{"formula": "orthorhombic KTaB2O6", "sg": "Pmn21", "xc": "PBE", "density [g/cm³]": 3.97, "cohesive energy [eV/atom]": 6.60}
{"formula": "Ba2I2O3", "sg": "P-3m1", "xc": "HSE06", "calculated band gap [eV]": 3.1}